Simulation summary

| compound | space group | system | experiment | method | remark | theoretical band gap [eV] |
|---|---|---|---|---|---|---|
| Na5AuO2S | P4/mmm | -2.4% biaxial strain in the (001) plane | - | DFT-PBE | - | 2.1 |
| tetragonal Sr2FeVO6 | No. 123 | 16 GPa | - | DFT-PBEsol | - | 0.0 |
| SnGeSb4S8 | C2/m | - | - | DFT (r2SCAN) | - | 0.5 |
| rhombohedral BTO | - | - | BaTiO3 (tetragonal, P4mm): band gap 3.3 eV | HSEsol | - | 3.7 |
| tetragonal PdNiCu4Ga4 | No. 99 | - | - | DFT-PBEsol | - | 0.0 |
| monoclinic CdMnO2 | No. 12 | uniaxial strain ε = -0.8% along [100] | - | DFT-PBE | - | 0.0 |
| rhombohedral Zn2GaIn3O8 | No. 166 | -1.2% equibiaxial strain in (0001) | - | HSE06@PBE | - | 3.1 |
| monoclinic HfTi2SiO8 | No. 6 | - | - | PBE0 | - | 4.1 |
| trigonal SnWS3Se | No. 156 | +2% equibiaxial strain in (0001) | - | HSE03 | doubtful: the gap is so narrow that the bands may be crossed or inverted | 0.1 |
| Cd2SSe | Cm | +0.5% biaxial strain in the (100) plane | - | DFT-PBE | - | 0.7 |
| rhombohedral GdGa2AlO6 | No. 146 | in the InGa2AlO6 lattice | - | DFT-PBEsol | - | 3.4 |
| hexagonal Pt2Sn3 | No. 194 | - | - | revPBE | - | 0.0 |